DFT results

1. a single Mo adatom on Mo(110) under 3% of biaxial compression: r2SCAN+rVV10 distance to the nearest Mo atom (at the easiest hop's saddle) 2.34 Å, height above the clean surface's outermost atom (at the easiest hop's saddle) 1.87 Å, Bader charge (at the easiest hop's saddle) -0.04 e, magnitude of its Hirshfeld spin moment (at the easiest hop's saddle) 0.00 μB